At the B3LYP level, ordered ScGa0.5Al0.5O3 (space group P-6m2, No. 187) (-2.25% strain applied along the [1-100] axis) shows a theoretical E_gap of 5.38 eV. According to GGA-PBEsol, VZn3 (space group Pm-3m) (-4.5% biaxial strain in the (001) plane) has a theoretical E_gap of 0.00 eV. At the GGA-PBEsol level, a sheet of Sn4S3Se (+2.25% biaxial strain in its plane) (remark: doubtful) shows a CBM depth below vacuum of 3.45 eV. At the r²SCAN level, Ba4ScSbTa2O12 (space group P4/mmm, No. 123) (-1% strain applied along the [110] axis) shows an average DOS within approximately ±0.4 eV of the Fermi level of 0.130 states/eV per atom.